Computed values

Task: estimate the HSE06 result for HfZr₃Co₄Ni₄Zn₄ [P4̄3m] (remark: doubtful: it includes the strain energy of another functional's geometry).
Answer: energy of mixing from ZrCoNiZn and HfCoNiZn in the F-43m structure 0.192 meV/atom